Calculated properties

[DFT (PBE)] TaTiAl6 in Cmmm: volume per atom = 16 Å^3/atom